Calculations on a sheet of HfMoS4 (+1.5% biaxial strain in its plane) with MACE-MPA-0 (machine-learned potential) yield an E_strain of 5.609 meV/atom and a mean in-plane 2D stress (positive = tensile) of 1.799 N/m.

Calculations on Ni2CoFe2 in R-3m, rhombohedral (under biaxial strain of +1.5% in the (0001) plane, other dimensions fixed) with MEAM (force field) yield an E_strain of 6.794 meV/atom and an average in-plane stress (tensile positive) of 6.134 GPa.

Calculations on copper(I) vanadate in I-42m, tetragonal (+2% [100] uniaxial strain) with GGA-PBE yield an E_strain of 0.257 meV/atom and a σ_uniaxial (tensile > 0) of 0.361 GPa.

With GGA-PBEsol, we obtain for TiSnBa2O6 in Amm2, orthorhombic (-0.5% (001) biaxial strain) an E_strain of 0.773 meV/atom and an average in-plane stress (tensile positive) of -1.679 GPa.

With DFT-LDA, we obtain for Zn3Cd2MgO6 in P3m1, trigonal (under biaxial strain of +2% in the (0001) plane, other dimensions fixed) an E_strain of 8.116 meV/atom and an average in-plane stress (tensile positive) of 5.188 GPa.

Calculations on Al8P4Sb3As in R3m, rhombohedral (-3% (0001) biaxial strain) with HSE (remark: doubtful: it includes the strain energy of another functional's geometry) yield an E_strain of 25.08 meV/atom.

With PET-MAD-S 1.6+D3(BJ) (machine-learned potential), we obtain for Al2ScGaO6 in R3, rhombohedral (-1.5% (0001) biaxial strain) an E_strain of 6.816 meV/atom and an average in-plane stress (tensile positive) of -7.791 GPa.

Calculations on CaMg2Sb2 in P-3m1 (+0.5% uniaxial strain along [11-20]) with PET-OMAD-S+D3(BJ) (machine-learned potential) yield an E_strain of 0.139 meV/atom and a σ_uniaxial (tensile > 0) of 0.346 GPa.

Calculations on GeSiS2Se2 in C2, monoclinic (+0.5% [001] uniaxial strain) with PET-OMat-S (machine-learned potential) yield an E_strain of 0.050 meV/atom and a σ_uniaxial (tensile > 0) of 0.128 GPa.

Calculations on alpha-quartz silicon dioxide (+1.6% (0001) biaxial strain) with Vashishta (force field) yield an E_strain of 1.479 meV/atom and an average in-plane stress (tensile positive) of 1.151 GPa.

With PET-OMAD-S (machine-learned potential), we obtain for InBP2 in P-4m2, tetragonal (+3% (001) biaxial strain) an E_strain of 13.94 meV/atom and an average in-plane stress (tensile positive) of 4.067 GPa.

With PET-MAD-S 1.6 (machine-learned potential), we obtain for Al3GaO6 in Cm (-1.5% biaxial strain in the (010) plane) an E_strain of 5.930 meV/atom and an average in-plane stress (tensile positive) of -6.620 GPa.

Calculations on an atomically thin sheet of WSeTe (+0.8% in-plane biaxial strain) with SevenNet-l3i5 (machine-learned potential) yield an E_strain of 1.581 meV/atom and a mean in-plane 2D stress (positive = tensile) of 0.917 N/m.

With GGA-PBE, we obtain for ordered ZnSe0.5Te0.5 in P3m1, trigonal (sheared by +3% between the [11-20] and [1-100] axes) an E_strain of 1.718 meV/atom and a shear stress τ of 0.695 GPa.

Calculations on Bi5SbSe2Te7 in P3m1, trigonal (-0.5% (0001) biaxial strain) with PET-OMat-S+D3(BJ) (machine-learned potential) yield an E_strain of 0.254 meV/atom and an average in-plane stress (tensile positive) of -0.254 GPa.

Calculations on sodium octafluoroprotactinate(V) in I4/mmm, tetragonal (-1.2% [001] uniaxial strain) with r2SCAN+rVV10 yield an E_strain of 0.628 meV/atom and a σ_uniaxial (tensile > 0) of -1.277 GPa.

With bond-order (force field), we obtain for ZnCd2Te3 in Imm2, orthorhombic (-0.75% [001] uniaxial strain) an E_strain of 0.199 meV/atom and a σ_uniaxial (tensile > 0) of -0.269 GPa.

Calculations on Ni2Pt4Ge3 in Amm2, orthorhombic (+0.5% [001] uniaxial strain) with PET-OMat-S (machine-learned potential) (remark: doubtful: it relaxed to a cell whose proportions differ from the given one's by over 8%) yield an E_strain of 0.049 meV/atom and a σ_uniaxial (tensile > 0) of 0.256 GPa.

Calculations on RuHfBa2O6 in P4/mmm, tetragonal (+1.6% (001) biaxial strain) with r²SCAN (remark: not the ground state; doubtful) yield an E_strain of 5.763 meV/atom.

With GGA-PBEsol, we obtain for wurtzite zinc telluride (-3% [0001] uniaxial strain) an E_strain of 7.783 meV/atom.

With MACE-MPA-0 (machine-learned potential), we obtain for AlCu2Ni in R-3m, rhombohedral (+1.5% [0001] uniaxial strain) an E_strain of 1.673 meV/atom and a σ_uniaxial (tensile > 0) of 2.844 GPa.

Calculations on silver plumbite in C2/c, monoclinic (+1.5% (001) biaxial strain) with CHGNet 0.3.0 (machine-learned potential) yield an E_strain of 0.842 meV/atom and an average in-plane stress (tensile positive) of 0.459 GPa.

Calculations on a sheet of HfZrS2Se2 (+1.5% biaxial strain in its plane) with SevenNet-l3i5 (machine-learned potential) yield an E_strain of 4.379 meV/atom and a mean in-plane 2D stress (positive = tensile) of 1.129 N/m.

With GGA-PBE, we obtain for ordered ZnS0.5Se0.5 in P3m1, trigonal (+1.5% strain along the [11-20] axis, no transverse cell relaxation) an E_strain of 1.420 meV/atom and a σ_uniaxial (tensile > 0) of 1.516 GPa.

With PET-OMat-S+D3(BJ) (machine-learned potential), we obtain for GaIn3P3As in Pmm2, orthorhombic (-1.2% (001) biaxial strain) an E_strain of 1.983 meV/atom and an average in-plane stress (tensile positive) of -1.084 GPa.

Calculations on BiFe2KAs in I4mm, tetragonal (+0.75% (100) biaxial strain) with MACE-MPA-0 (machine-learned potential) yield an E_strain of 0.041 meV/atom and an average in-plane stress (tensile positive) of 0.056 GPa.

Calculations on AlGaIn2O6 in P-6m2, hexagonal (-0.75% (0001) biaxial strain) with MACE-MPA-0 (machine-learned potential) yield an E_strain of 1.223 meV/atom and an average in-plane stress (tensile positive) of -2.282 GPa.

Calculations on Ba2Fe2OS2F2 in I4/mmm (-2.4% uniaxial strain along [001]) with PET-OMat-S (machine-learned potential) yield an E_strain of 2.289 meV/atom and a σ_uniaxial (tensile > 0) of -1.642 GPa.

Calculations on scandium tantalate in P-1, triclinic (+1% [100] uniaxial strain) with SevenNet-l3i5 (machine-learned potential) yield an E_strain of 0.746 meV/atom and a σ_uniaxial (tensile > 0) of 2.123 GPa.

Calculations on an atomically thin sheet of MoSSe (+1.6% in-plane uniaxial strain perpendicular to the shortest lattice vector) with DFT-LDA yield an E_strain of 2.735 meV/atom and a 2D uniaxial stress σ (positive in tension) of 1.949 N/m.

Calculations on GaAlSc4N6 in C2/m, monoclinic (+1.6% (001) biaxial strain) with PET-OMat-S (machine-learned potential) yield an E_strain of 7.832 meV/atom and an average in-plane stress (tensile positive) of 7.083 GPa.

With PET-OMat-S+D3(BJ) (machine-learned potential), we obtain for Sc7InN8 in P2/m (+3% biaxial strain in the (001) plane) an E_strain of 27.75 meV/atom and an average in-plane stress (tensile positive) of 12.40 GPa.